When substitutional Te at one S site next to a vacant S site in the same S plane of freestanding single-layer 2H-MoS2 is calculated with r²SCAN+rVV10 (remark: a lower bound, as the guest's own compounds aren't counted; not checked against measurements), the formation energy when neutral (Mo-rich, with Te from solid Te) is 1.27 eV and the formation energy when neutral (S-rich, with Te from solid Te) is 4.05 eV.
When CH on S's site in free-standing monolayer 1T-PtS2 is calculated with HSE06 (remark: a hybrid suits the metal reservoir poorly; a lower bound, as the guest's own compounds aren't counted; not checked against measurements), the formation energy when neutral (Pt-rich, with C from graphite and H from H2 gas) is 2.44 eV and the formation energy when neutral (S-rich, with C from graphite and H from H2 gas) is 3.15 eV.